Calculated properties

r²SCAN + T-matrix and Boltzmann transport predicts that F incorporated on the C sublattice in 4H-SiC (4H polytype, hexagonal (h) C site, neutral, 1 unpaired electron, F relaxed off the site, 1e20 defects/cm³, averaged over directions) (remark: this method missed its lab check; leaves out scattering by the defect's spin or reorientation; may not be converged in the phonon mesh; rough, as a distortion around the defect is nearly unstable) has a lattice thermal conductivity κL at room temperature for a boundary mean free path of 20 nm of 23.4 W/m·K, a lattice thermal conductivity κL at room temperature for a boundary mean free path of 100 nm of 45.0 W/m·K and a lattice thermal conductivity κL at room temperature for a boundary mean free path of 1000 nm of 70.3 W/m·K.